Computed values

Task: estimate the r2SCAN-D4//ωB97X-D3(BJ) result for the gas-phase dissociative ionization e⁻ + EtCOOH → C2H5⁺ + HOCO + 2 e⁻ (parent molecule: propionic acid).
Answer: thermochemical onset at 0 K 11.98 eV

Q: What does HSE06 give for substitutional Bi on the Mo site in freestanding 2H-MoS$_2$ monolayer (remark: such sites, shapes and spins missed their lab check)?
A: The d(Bi–S) to the nearest neighbour at q = -1 is 2.63 angstrom, the net atomic charge of Bi from Bader analysis, charge state -1 is 1.38 e, the total magnetic moment (spin only) in charge state -2 is 1 μB, the d(Bi–S) to the nearest neighbour at q = -2 is 2.66 angstrom and the net atomic charge of Bi from Bader analysis, charge state -2 is 1.36 e.

Q: What does r2SCAN+rVV10 give for NF$_3$ on Ge(100)-(2×1) with each dimer atom capped by a single Cl (intact molecule, surface coverage 0.78 nm^-2) (remark: at best metastable, as a reacted form is lower in r2SCAN+rVV10)?
A: The sum of the net atomic Bader charges over the adsorbate is -0.02 e and the E$_{vac}$(after adsorption) − E$_{vac}$(before adsorption) is 0.07 eV.

Task: estimate the transition-state theory with Eckart tunneling on ωB97M-V//ωB97X-D3(BJ) result for the homogeneous gas reaction in which SiH₃N(CH₃)₂ and AlCl₃ swap ligands to yield SiH₂ClN(CH₃)₂ and AlHCl₂ (remark: not checked against measurements; the pair may be trapped as a complex).
Answer: log10 P$_{rxn}$ (per collision, T = 100 °C, high-pressure limit) -9.1, log10 P$_{rxn}$ (per collision, T = 200 °C, high-pressure limit) -8.5, log10 P$_{rxn}$ (per collision, T = 300 °C, high-pressure limit) -8.0 and log10 P$_{rxn}$ (per collision, T = 400 °C, high-pressure limit) -7.7